r2SCAN+U+rVV10 predicts that the (001) triclinic Cu2VO7As surface [P-1] (remark: perhaps lowered by a distortion) has a surface energy of 0.78 J/m2.

r2SCAN+rVV10 predicts that the (211) columbite-type cadmium metaniobate surface has a surface energy of 1.20 J/m2.